Simulation summary

According to r2SCAN on HSE06 geometries, a vacant silicon site (VSi) in zinc-blende Si₀.₅Ge₀.₅ (an ordered alloy, charge +1, spin 1/2, about C3v symmetry, nucleus: Si with 4 Ge at 2.40 Å, 4.68 Å from the atom with the most spin, mean of 3 alike) (remark: sensitive to the k-mesh) has an atomic spin population (Voronoi partitioning) of -0.001 electrons. At the r2SCAN with a full core hole level, an O atom (neighbours Ga at 1.84 Å (which has 4 O), In at 2.10 Å (6 O), In at 2.20 Å (5 O)) in amorphous InGaZnO4 (defect-free, quenched sample 5, 1 eV broadening, energy scale calibrated to ZnO's measured peak) (remark: such values missed their lab check; a learned potential made the glass) shows a leading-edge position of the O K-edge XAS at σ_abs = 0.25 Mb of 531.98 eV, an O K-edge XAS intensity-weighted average energy (IWAE, 528–548 eV) of 538.44 eV, an O K-edge XAS peak position (1st of 4 peaks) of 533.7 eV, an energy position of oxygen K-edge XANES peak 2 of 4 of 536.0 eV, an O K-edge XANES peak position (peak 3 of 4) of 537.9 eV and an O K-edge XANES peak energy (peak 4 of 4) of 544.4 eV. According to rev-vdW-DF2//r2SCAN+rVV10, the reaction AlMe3 → AlMe2* + Me* (AlMe3 = trimethylaluminium) at a full inhibitor layer of acetic acid (bound by AcOH + OH* → C2H3O2* + H2O; 5.4 per nm²), less one molecule per cell, on amorphous Al₂O₃ with 7.2 OH/nm² (1.11 nm² cell) (remark: not checked against measurements; from a constrained structure, not a true saddle; one patch of a glass that a learned potential made; the reference layer relaxed to a lower form; the slab has a lower form) has an apparent activation energy relative to the separated reactants of 1.04 eV, an activation barrier relative to the adsorbed state of 2.29 eV and a change in transition-state energy on inhibition, inhibited minus uninhibited, most favourable site on each surface of 2.07 eV. According to RPBE on r2SCAN geometries, vacancy-mediated migration of nickel in ScAl₃ in Pm-3m (on Al's site, paired with a vacancy of Al) (remark: the same calculation in r2SCAN missed its lab check) has a diffusion activation energy at constant vacancy concentration of 1.17 eV. According to optB88-vdW//r2SCAN+rVV10, MoCl5 adsorbed on a full inhibitor layer of butyl(dimethylamino)dimethylsilane (bound by SiMe2(nBu)(NMe2) + H* → SiC6H15* + C2H7N; 2.1 per nm²) on amorphous SiO₂ with 4.1 OH/nm² (1.45 nm² cell) (remark: not checked against measurements; one patch of a glass that a learned potential made; the slab has a lower form) has a ΔE_ads for the molecularly adsorbed state (negative = stable) of -0.88 eV. According to DFT-r2SCAN, Na_i in amorphous Ta₅₀C₂₅N₂₅ (relaxed from the largest voids, mean over sites) (remark: a learned potential made the glass) has a Bader charge of Na at its equilibrium site of 0.77 e, a Bader volume of Na at its equilibrium site of 6.3 Å3, a magnetic moment of Na at rest (not at a saddle point) of 0.0 μ_B and a d_min(Na–X) at rest, X = any neighbouring atom of 2.20 angstrom. According to harmonic transition-state theory on RPBE//rev-vdW-DF2, the reaction Ni(dmap)* → Ni* + dmap* on Ni-terminated δ-Ni2Si(100) (axes b < a < c) (dmap: 1-dimethylamino-2-propoxide) has a log₁₀ of the forward rate constant kf (s⁻¹) at 200 °C of 0.8, a log₁₀ of the forward rate constant kf (s⁻¹) at 300 °C of 3.1, a log₁₀ of the forward rate constant kf (s⁻¹) at 400 °C of 4.7 and a common logarithm of the rate constant of the back reaction in s⁻¹ per site, at 300 °C and unit coverages of 3.8. At the optB88-vdW//r2SCAN+rVV10 level, bis(ethylcyclopentadienyl)ruthenium adsorbed on a full inhibitor layer of methanesulfonic acid (bound by MeSO3H → CH3SO3* + ½ H2; 5.7 per nm²) on clean ruthenium (0001) surface (1.57 nm² cell) (remark: not checked against measurements; the reference layer relaxed to a lower form) shows a ΔE_ads for the molecularly adsorbed state (negative = stable) of -0.98 eV. According to CCSD(T)//ωB97X-D3(BJ), the gas-phase electron-impact dissociative ionization e + SiCl(NCO) → SiCl⁺ + NCO + 2e (remark: not checked against measurements) has a 0 K thermochemical limit for the reaction of 12.02 eV. According to DFT (LDA), polar orthorhombic (Pca21) Hf₀.₅Zr₀.₅O₂ with Sm on 6.25% of the cation sites and compensating vacancies on 1.56% of the O sites (stress-free, one quasi-random Hf15Zr15Sm2O63 cell, uniform polarization reversal with the polar and spacer layers swapping roles) (remark: the same calculation in r2SCAN+rVV10 missed its lab check; real films switch at far lower fields) has an intrinsic coercive field for forward switching, from the steepest slope of the energy path of 9.8 MV/cm and a homogeneous-switching coercive field from the path's steepest slope, backward of 6.7 MV/cm. According to r2SCAN+rVV10, NH2 adsorbed on fluorinated wurtzite ZnO(10-10), with 11.9 F per nm² (coverage 0.75 per nm², intact) (remark: not checked against measurements; the gap nearly closes, so it's sensitive to the cell and method; the surface is metastable, as it has a lower form; a bond of the surface opens) has an electronic adsorption energy ΔE_ads, exothermic negative of -1.14 eV. According to r2SCAN on r2SCAN+rVV10 geometries, a surface Si atom (bonded to O and 3 C; 1.6 Å below the surface's top heavy atom; one of 12 alike) of (0001)-oriented 4H-SiC with a single OH attached to every outermost silicon atom (remark: an idealized termination) has a ground-state q_Bader(Si) of 2.89 e and a final-state Bader charge of Si, including the core-hole charge of 2.13 e. At the harmonic transition-state theory on r2SCAN+rVV10//rev-vdW-DF2 level, the elementary step cyclo[CH₂CH₂CHCHCH]* → CpH* + H* over Ir(211) (remark: the same calculation in rev-vdW-DF2 missed its lab check on barriers) shows a log₁₀ of the forward rate constant kf (s⁻¹) at 200 °C of 12.5, a log₁₀ of the forward rate constant kf (s⁻¹) at 300 °C of 12.4, a log₁₀ of the forward rate constant kf (s⁻¹) at 400 °C of 12.4 and a common logarithm of the rate constant of the back reaction in s⁻¹ per site, at 300 °C and unit coverages of 4.1. According to rev-vdW-DF2, InMe3 adsorbed on bare Rh(111) (coverage 1.01 per nm², reacted: split into InCH3 (on Rh) and 2 × CH3 (on Rh), 2 In-C bonds opened) (remark: the same calculation in r2SCAN+rVV10 missed its lab check) has a reactive adsorption energy E_ads vs. gas-phase adsorbate (more negative = stronger binding) of -3.27 eV. At the ωB97M(2)//PBE0-D3(BJ) level, the gas-phase reaction WCl6 + H2 → WHCl5 + HCl (remark: not checked against measurements) shows a one-step enthalpic barrier at 298 K, measured from the isolated reactants of 123.7 kJ/mol. At the rev-vdW-DF2 level, the band of the Si-H stretch of SiH bonded to two Si and Sn (one mode per cell) at the reacting site after the step SiH4(g) → SiH3* + H* (at the two atoms of one dimer (bare Si and bare Sn)) on clean Si(001)-(2×1) surface (2.4 nm² cell) (remark: the product may have lower forms) shows a harmonic normal-mode frequency of 2080 cm^-1. According to DFT-r2SCAN, a suspended (0001)-oriented film, 3.02 nm in thickness, of MoP in P-6m2 (19 atomic layers, both faces Mo-terminated, 300 K, current along [11-20], by projection on atomic spheres) has a fraction of the ballistic conductance carried by layer 1 from the top (Mo) of 10.9 %, a fraction of the ballistic conductance carried by layer 2 from the top (P) of 0.4 %, a fraction of the ballistic conductance carried by layer 3 from the top (Mo) of 11.9 %, a fraction of the ballistic conductance carried by layer 4 from the top (P) of 0.6 %, a fraction of the ballistic conductance carried by layer 5 from the top (Mo) of 8.8 % and a fraction of the ballistic conductance carried by layer 6 from the top (P) of 0.6 %. According to r2SCAN+rVV10, charge-compensated Ba-doped tetragonal HfO₂ (P42/nmc) with Ba on 3.12% of cation sites and vacancies on 1.56% of O sites (stress-free, one quasi-random Hf31BaO63 cell) (remark: this method missed its lab check; the tetragonal cell is distorted, and is tetragonal only on average) has a total energy relative to the ferroelectric orthorhombic phase (Pca21) of 56.7 meV per formula unit. At the rev-vdW-DF2 level, an ordered monolayer of the phosphonic acid C4H11O3P (R-PO(OH)2 → RPO3H* + ½ H2, R = butyl) on bare Co(0001) substrate (3.17 molecules per nm², 1 per cell) (remark: this kind of calculation missed its lab check; such changes were mostly too negative) shows a work function shift ΔΦ on coating of -1.96 eV. According to DFT-r2SCAN, Hf2Pd in Fd-3m (r2SCAN structure) (remark: it has a gap, or nearly one, in some functional, so may be no metal) has a ballistic conductance per unit area across the (001) plane of 0.332 ×10¹⁵ S/m², a ballistic conductance per unit area across the (110) plane of 0.321 ×10¹⁵ S/m² and a ballistic conductance per unit area across the (111) plane of 0.326 ×10¹⁵ S/m². At the optB88-vdW//r2SCAN+rVV10 level, MoO2Cl2 adsorbed on a full inhibitor layer of aniline (bound by aniline + OH* → C6H6N* + H2O; 3.9 per nm²) on amorphous Ta₂O₅ with 4.7 OH/nm² (1.27 nm² cell) (remark: not checked against measurements; one patch of a glass that a learned potential made; the slab has a lower form) shows a ΔE_ads for the molecularly adsorbed state (negative = stable) of -0.61 eV. According to LC-ωPBE-D3(BJ)/SMD//B3LYP-D4, the cleavage by aqueous HCl of the Hf–N bond in a Hf(OH)₃-NH₂ cluster modeling the oxidized surface of hafnium nitride (3 further explicit waters, etchant at 1 mol/L, its parts already together, a path on which the metal first binds the new group) (remark: this method missed its lab check; the metal has fewer neighbors than in many solids, so may react far more easily than its film; the metal may hold too few waters; ωB97M-V's barriers on metals are below measured ones) has a ΔG‡(25 °C, largest rise from reactants or any earlier minimum) of 63.6 kJ/mol and a lg(k/s⁻¹) per bond from Eyring theory at 25 °C and c(preassociated etchant) = 1 mol/L of 1.7. At the scalar-relativistic MP2 level, an isolated pair of neutral He and Li atoms (lowest electronic state found, classical scattering by the repulsive part of the potential, by centre-of-mass energy) (remark: not checked against measurements) shows a MTCS at 100 eV of 0.467 Å², a MTCS at 300 eV of 0.138 Å² and a MTCS at 1000 eV of 0.0291 Å². According to r2SCAN+rVV10//rev-vdW-DF2, the reaction MoCp(CO)2* → Mo(CO)2* + (Cp)* on Mo(110) precovered with 11.4 O per nm² (1.75 nm² cell) (remark: the same calculation in rev-vdW-DF2 missed its lab check on clean surfaces' barriers; the layer has a lower arrangement that the search missed; the barrier may be far too high, as the path may not begin at the reactant's lowest pose; the clean surface's cell may differ in width) has a difference in gas-referenced transition-state energy between the covered and clean surfaces (covered − clean) of 4.26 eV. According to DD-PBE0 on r2SCAN+rVV10 geometries, anatase-phase TiO₂ with 4 In substituted for Ti and 2 O atoms removed in a cell of 8 formula units (lowest arrangement found, stress-free, space group C2/m) (remark: not checked against measurements; the anatase cell is partly reconstructed) has a calculated electronic band gap of 5.37 eV. At the DFT-HSE06 level, a chromium interstitial (Crᵢ) in C in Fd-3m (with the pure elements as reservoirs) (remark: a lower state may be missing; a hybrid suits this metal reservoir poorly; not checked against measurements) shows a defect formation energy at mid-gap of 15.71 eV, a thermodynamically stable charge state at EF = E_VBM + Eg/2 of 0.00 e, an E_form at the VBM (q = +2) of 14.09 eV, an E_form at the VBM (q = +1) of 14.41 eV, an E_form at the VBM (q = 0) of 15.71 eV and an E_form at the VBM (q = -1) of 19.47 eV. According to DFT-r2SCAN, an O vacancy in a stack of amorphous HfO2 between Ru(0001) electrodes (9.3 Å from the electrode's outer plane at interface 1, in the amorphous HfO2, at a site bonded to 3 Hf, 10.5×10¹³ per cm²) (remark: one site in one model) has a defect charge q for the Fermi level at that of the electrode of 2 e, a number of electrons the electrode gains from the defect, from Bader analysis of 0.75 and a shortest cross-vacancy Hf-Hf distance of 3.32 angstrom. According to rev-vdW-DF2, a pseudomorphic Pt film on Pd(110) (remark: the same calculation in r2SCAN+rVV10 missed its lab check on wetting; the program warned about an electronic state) has a monolayer binding energy per adatom, relative to atoms in vacuum, for the first ML (> 0 if bound) of 5.71 eV. According to DFT-PBEsol, antipolar orthorhombic (Pbca) Hf0.5Zr0.5O2 with Sc on 3.12% of the cation sites and Ta on 3.12% of the cation sites (stress-free, one quasi-random Hf15Zr15ScTaO64 cell) (remark: not checked against measurements) has a min(apc, bpc, cpc) of 5.000 angstrom, a bpc (apc ≤ bpc ≤ cpc) of 5.054 angstrom and a max(apc, bpc, cpc) of 5.226 angstrom. At the scalar-relativistic PBE0 level, an isolated V⁰–I⁰ atom pair (lowest electronic state found, relative to the separate atoms) (remark: not checked against measurements) shows a potential energy of interaction with the atoms 0.3 Å apart of 7805.2 eV, a potential energy of interaction with the atoms 0.35 Å apart of 5273.8 eV, a potential energy of interaction with the atoms 0.4 Å apart of 3710.3 eV, a potential energy of interaction with the atoms 0.45 Å apart of 2696.9 eV, a potential energy of interaction with the atoms 0.5 Å apart of 1984.3 eV and a potential energy of interaction with the atoms 0.6 Å apart of 1085.5 eV. At the r2SCAN+rVV10 level, the etch step (*N)SiF3 + HCl(g) → *NH + SiClF3(g) (HCl breaking the last Si-N back bond; once the site has reacted with 2 HF) on amorphous Si₃N₄ with F and NH surface densities of 4.3 and 4.3 nm⁻², respectively (at the Si that starts bonded to F at 1.57, F at 1.57, F at 1.58 and N at 1.68 Å, whose 1.68 Å bond breaks, 1.16 nm² cell) (remark: its edge-sharing tetrahedra may be unusually reactive; one patch of a glass that a learned potential made; one site of one small amorphous model; the reference surface relaxed to a lower form; the surface is metastable, as it has a lower form) shows a change in zero-point energy from isolated reactants to isolated products of 0.11 eV. According to transition-state theory on r2SCAN+rVV10, methoxo(methyl)bis(methylcyclopentadienyl)hafnium adsorbed on a full inhibitor layer of butanethiol (bound by BuSH + OH* → C4H9S* + H2O; 3.3 per nm²), less one molecule per cell, on amorphous HfO₂ with 6.7 OH/nm² (1.19 nm² cell, gas at 10 Pa) (remark: not checked against measurements; one patch of a glass that a learned potential made; with estimated vibrations) has a log10 of the equilibrium site occupancy (fraction of sites) by the intact molecule at 250 °C, neglecting reactions of -7.0.